With ωB97X-D3(BJ), we obtain for gaseous Cu(Me-amd)2 (name: bis(N,N'-dimethylacetamidinato)copper) a Hirshfeld charge on Cu of 0.62 e, a Hirshfeld charge on each N,N'-dimethylacetamidinato ligand of -0.31 e, an integrated spin density on the Cu atom (Hirshfeld partitioning) of 0.67 and a Hirshfeld spin population on each N,N'-dimethylacetamidinato ligand of 0.16.